rhombohedral In₂Ga₂S₃Se (R3m), neutral vacant In site (VIn) (site 2 of 2), 32-atom cell by r2SCANh (remark: doubtful: the moment doesn't fit the electron count, so bands are partly filled on this k-mesh) => computed largest energy gap near the Fermi level 1.597 eV, computed energy gap between occupied and unoccupied states 0.000 eV, net spin magnetisation per cell 0.750 Bohr magnetons, largest on-site spin moment 0.251 Bohr magnetons